Simulation summary

bare Cu2O(111), surface Cu atom (bonded to O, and to N of the adsorbate; 0.3 Å below the adsorbate-free surface's top heavy atom) beside reacted SiH2(NHtBu)2 (split into C8H21N2Si (on Cu and O) and OH (with O from the slab, with no bond to the surface)), coverage 0.81 per nm² / r2SCAN+rVV10 (remark: another termination may be more stable; the surface is metastable, as it has a lower form; includes a rearrangement of the slab; other products may be lower) / Cu–O bond length: 1.89 Å / substrate–adsorbate bond distance d(Cu–N): 1.99 Å